DFT results

rVV10 predicts that ordered Mo0.5W0.5Cl3Br in Imm2 has an alloy formation enthalpy from the Immm parent compounds WCl3Br and MoCl3Br of -4.615 meV per atom.
MACE-MPA-0 (machine-learned potential) predicts that Ba2IP in R-3m has a VRH shear modulus G of 11.97 GPa, an E_VRH of 29.62 GPa, an elastic modulus C11 of 43.45 GPa, an elastic modulus C12 of 13.81 GPa, an elastic modulus C13 of 11.87 GPa and an elastic modulus C33 of 20.06 GPa.
GGA-PBEsol predicts that the (100) surface of Ba4Sr4Ca5 in I4/m (7.4 Å film) has a density of electronic states g(E) within roughly 0.2 eV on either side of the Fermi level of 1.359 states/eV per atom.
HSE predicts that substitutional Mg on the Ru site in Al6Ru in Cmcm (1/4 substitution) has a ΔE_sub of 4.91 eV.
PBEsol+D3(BJ) gives O4SeSr in P21/c a calculated Eg of 4.05 eV.
MACE-MPA-0 (machine-learned potential) predicts that a neutral O interstitial defect in AgAu3La2Si4 in P-4m2 (30-site supercell, all Δμ = 0 relative to the elemental phases) has an energy of formation of -2.93 eV.
r²SCAN predicts that substitutional S on the P site (site 1 of 2) in In2NP in P3m1 (1/8 substitution) has a ΔE_sub of -1.04 eV.
GGA-PBEsol predicts that CrIrZn7 in Imm2 has a volume per atom of 13.6 Å^3/atom.
HSE gives a (010) film of Ni2GaP (about 8 Å thick (on the ordered crystal's own axes), with As for the outermost P) a density of electronic states g(E) within roughly 0.2 eV on either side of the Fermi level of 0.366 states/eV per atom.
SOGGA predicts that the (010) surface of Pd5Zn6 in C2/m (t_film = 12.8 Å) has a density of electronic states g(E) within roughly 0.2 eV on either side of the Fermi level of 0.315 states/eV per atom.
r²SCAN gives V substituting for Ta in TaNb2Mo3 in Cmm2 (1 in 4) a density of electronic states g(E) within roughly 0.4 eV on either side of the Fermi level of 0.723 states/eV per atom.
optB86b-vdW predicts that BiSc3Te2 in Immm (remark: doubtful: it includes the strain energy of another functional's geometry) has a heat of formation of -1.02 eV/atom.
HSE predicts that Cs2SbTl in P21/m has a calculated widest band gap in the vicinity of the Fermi level of 0.849 eV and a calculated energy gap between occupied and unoccupied states of 0.849 eV.
HSE predicts that the (100) surface of AsScY in P4/nmm (t_film = 8.1 Å) has a density of electronic states g(E) within roughly 0.2 eV on either side of the Fermi level of 0.676 states/eV per atom.
HSE gives substitutional F on the O site in La5OSi3 in Fmmm (1/4 substitution) (remark: doubtful: the cells may differ in a second way, such as a distortion that only some of them made, so their differences needn't come from the stated change) a density of electronic states g(E) within roughly 0.4 eV on either side of the Fermi level of 0.658 states/eV per atom.
GGA-PBEsol gives a neutral Xe interstitial defect in As2CdGeRb in P-1 (40-site supercell, all Δμ = 0 relative to the elemental phases) an energy of formation of 2.65 eV.
r²SCAN predicts that a neutral P monovacancy in BPTa2 in P63/mmc (supercell of 32 atoms) has an average displacement of first-nearest-neighbor atoms away from the defect site of 0.035 angstrom and a largest displacement magnitude among host-lattice atoms of 0.040 angstrom.
r²SCAN predicts that the (101) surface of SrMnSb2 in P4/nmm (12.2 Å film) (remark: not the ground state) has a density of electronic states g(E) within roughly 0.2 eV on either side of the Fermi level of 0.483 states/eV per atom, an electron spin polarization in an energy window around EF of 17.26 % and a highest spin moment of any atom of 3.667 μ_B.
HSE predicts that substitutional Te on the Se site (site 2 of 3) in Pb7S4Se3 in P1 (1/6 substitution) (remark: doubtful: it includes the strain energy of another functional's geometry) has a ΔE_sub of 0.62 eV.
HSE gives Se substituting for Te (site 4 of 4) in NbMo2ReTe8 in Pmm2 (1 in 32) (remark: doubtful: it includes the strain energy of another functional's geometry) a ΔE_sub of -0.53 eV.
LAK gives ordered Mg0.5Hg0.5GaAlS3Se in P1 (remark: doubtful) a mh* (harmonic average over directions) of 0.655 m_e.
rMS-RPBEl predicts that substitutional Ge on the P site in NiAs-type AlP in P63/mmc (1/24 substitution) (remark: doubtful: it includes the strain energy of another functional's geometry) has a ΔE_sub of 1.71 eV.
GGA-PBEsol predicts that MoTi3 in Imma has a unit-cell edge length a of 6.396 angstrom, a cell length b of 6.401 angstrom, a c of 6.207 angstrom, a ρ_calc of 6.262 g/cm³, a mean nearest-neighbor separation of 2.721 angstrom and a shortest interatomic distance d_min of 2.713 angstrom.
r²SCAN predicts that O substituting for N in Sr4N2BrI in R-3m (1 in 8) has a unit-cell edge length a of 3.966 angstrom, a c of 45.03 angstrom, an average bond length at the dopant site (6 nearest neighbors) of 2.678 angstrom and a relative change in volume per atom of -0.898 %.